First-principles data

FeNiF6 (R-3)
functional: DFT (PBEsol)
volume: 11.8 Å^3/atom

orthorhombic TiHf2VO8 (C222), under biaxial strain of +2% in the (100) plane
functional: CHGNet 0.3.0 (machine-learned potential)
volume: 13.1 Å^3/atom

tetragonal Ba3AsClBr2 (P4/mmm), cell parameters taken from Sr3AsClBr2
functional: DFT (PBEsol)
theoretical minimum direct band gap: 0.204 eV

Os2Al3Ga (C2)
functional: WC
orientationally averaged effective hole mass (harmonic average): 0.187 m_0